Simulation summary

TaW6Mo (space group P2/m), -1% biaxial strain in the (001) plane
functional: PBEsol
density of states within about 0.2 eV of the Fermi level: 0.418 states/eV per atom
energy relative to the unstrained cell: 4.893 meV/atom
mean in-plane stress, positive in tension: -5.086 GPa

zinc germanium nitride (space group P-6m2), on the lattice of ZnSiN2
functional: PBE+D3(BJ)
density of states within about 0.2 eV of the Fermi level: 0.282 states/eV per atom
mean Fermi velocity: 4.179 10⁵ m/s

Ge2Si (space group I4/mmm)
functional: LDA
remark: doubtful
density of states within about 0.2 eV of the Fermi level: 0.443 states/eV per atom

In3GaBi4 (space group P-43m)
functional: LDA
density of states within about 0.2 eV of the Fermi level: 0.098 states/eV per atom

TaNbC2 (space group C2/m), -0.8% uniaxial strain along [001]
functional: r2SCAN
density of states within about 0.2 eV of the Fermi level: 0.340 states/eV per atom
energy relative to the unstrained cell: 1.112 meV/atom
uniaxial stress, positive in tension: -3.955 GPa

Sr2TaSnO6 (space group P4/mmm), at 2.5 GPa
functional: r2SCAN+rVV10
density of states within about 0.2 eV of the Fermi level: 0.150 states/eV per atom

CoCu2Al2 (space group R3m)
functional: LAK
density of states within about 0.2 eV of the Fermi level: 0.348 states/eV per atom
spin polarisation near the Fermi level: -16.75 %
largest spin moment on one atom: 1.690 μB

HfReSe4 (space group P2/m)
functional: rSCAN
density of states within about 0.2 eV of the Fermi level: 0.477 states/eV per atom

TaVSe5 (space group I4mm)
functional: PBE
density of states within about 0.2 eV of the Fermi level: 0.638 states/eV per atom
spin polarisation near the Fermi level: 10.78 %

TiMoN2 (space group P-3m1)
functional: PBE
density of states within about 0.2 eV of the Fermi level: 0.295 states/eV per atom
mean Fermi velocity: 3.591 10⁵ m/s

Hf3TiN4 (space group Pmm2), -0.75% uniaxial strain along [001]
functional: PBE
remark: doubtful
density of states within about 0.2 eV of the Fermi level: 0.294 states/eV per atom

TiV2 (space group Fd-3m), +0.75% uniaxial strain along [111]
functional: PBEsol
density of states within about 0.2 eV of the Fermi level: 2.573 states/eV per atom
energy relative to the unstrained cell: -0.062 meV/atom
uniaxial stress, positive in tension: -0.100 GPa

Ge2InGaTe5 (space group P3m1), +2% biaxial strain in the (0001) plane, other dimensions held
functional: rev-vdW-DF2
remark: doubtful: the k-mesh, or the interpolation on it, may be too coarse
density of states within about 0.2 eV of the Fermi level: 0.335 states/eV per atom

CrMn3Ge4 (space group R3), -2.4% uniaxial strain along [0001]
functional: PBE
density of states within about 0.2 eV of the Fermi level: 0.710 states/eV per atom
spin polarisation near the Fermi level: 19.48 %
largest spin moment on one atom: 2.027 μB
energy relative to the unstrained cell: 3.362 meV/atom
uniaxial stress, positive in tension: -3.074 GPa

Ru4GeSn (space group P-6m2), on the lattice of Pt4GeSn
functional: PBE
density of states within about 0.2 eV of the Fermi level: 1.490 states/eV per atom
spin polarisation near the Fermi level: -37.10 %
largest spin moment on one atom: 0.706 μB

rock-salt TaC (space group Fm-3m), -2% uniaxial strain along [111]
functional: PBE
density of states within about 0.2 eV of the Fermi level: 0.316 states/eV per atom
mean Fermi velocity: 9.434 10⁵ m/s
energy relative to the unstrained cell: 5.878 meV/atom
uniaxial stress, positive in tension: -8.500 GPa